DFT-r2SCAN predicts that the (010) surface of IrPTe (Pmn21) (19.6 Å film) has an avg. NN distance r<sub>NN</sub> of 2.429 angstrom, a slab thickness between the outermost nuclei of 19.36 angstrom and a closest atom–atom distance of 2.290 angstrom. DFT-r2SCAN gives K-site Rb in In<sub>2</sub>KClBr<sub>2</sub> (#139) (1 of 5 replaced) a median energy of optical excitations of 5.047 eV. DFT-HSE06 gives O-site Se (1-fold site) in bismuth metasilicate (Bi<sub>2</sub>SiO<sub>5</sub>) (#36) (1 of 20 replaced) a calculated maximum bandgap in the neighbourhood of the Fermi energy of 3.397 eV and a calculated electronic gap between occupied and empty levels of 3.397 eV. PET-MAD-S 1.6 (machine-learned potential) predicts that a 2D sheet of Hf<sub>4</sub>S<sub>4</sub>TeSe<sub>3</sub> has a formation energy from the elements of -1.60 eV atom⁻¹.